Formula & Case & Method & Remark & Binding energy (positive if bound) relative to interstitial H 5.4 Å into the amorphous SiO2 (Fermi level at the VBM of Si) [eV] & Binding energy (positive if bound) relative to interstitial H 5.4 Å into the amorphous SiO2 (Fermi level at mid-gap of Si) [eV] & Binding energy (positive if bound) relative to interstitial H 5.4 Å into the amorphous SiO2 (Fermi level at the CBM of Si) [eV] \\
\hline
Si dangling bond (backed by three O) with added H near the interface of SiO2 on Si(001) (model 3) & in the amorphous SiO₂, 3.6 Å away from interface 2 & r2SCAN meta-GGA & one site in one model; a lower structure may be missing; the same calculation in HSE06 missed its lab check & 2.68 & 3.06 & 3.44 \\